First-principles data

a-InGaZnO4 (low density, 4.75 g/cc), metal atom (of those within 4 Å) whose 1s level changes most at interstitial H (charge +1) | HSE06 on r2SCAN geometries (remark: such values missed their lab check, which had only other elements; a learned potential made the glass; some sites include a lasting rearrangement of the glass) | unsigned ¹¹⁵In QCC (C_Q), avg. of 11 In sites: 290 MHz | min. absolute ¹¹⁵In QCC (C_Q, 11 In sites): 181 MHz | ¹¹⁵In C_Q magnitude (max. of 11 In sites): 386 MHz | standard deviation (1σ) of the magnitude of the ¹¹⁵In quadrupolar coupling constant C_Q over 11 In sites: 65 MHz | ¹¹⁵In C_Q magnitude (mean of the 7 sites with 5 O neighbors): 301 MHz | ¹¹⁵In C_Q magnitude (mean of the 3 sites with 6 O neighbors): 249 MHz